Calculations on CN* → C* + N* on Ru(101̄5) with rev-vdW-DF2 yield a C-N distance in the transition state (breaking bond) of 2.04 Å, a magnitude of the transition state's imaginary frequency (rigid slab) of 415 cm-1, a net Bader charge on the adsorbate in the transition state of -1.22 e and a zero-point correction to the forward barrier of -0.04 eV.
With rev-vdW-DF2, we obtain for CCHNC* dissociation into CHC* and CN* on Ni(111) a C-N distance in the transition state (breaking bond) of 2.03 Å, a magnitude of the transition state's imaginary frequency (rigid slab) of 417 cm-1, a net Bader charge on the adsorbate in the transition state of -1.01 e and a zero-point correction to the forward barrier of -0.10 eV.